Simulation summary

DFT (r2SCAN) gives K2P2S6 in Immm a crystallographic density Dx of 2.08 g/cc, an E_hull (compound itself excluded from the hull) of -41 meV/atom and a cohesive energy of the solid of 3.40 eV per atom.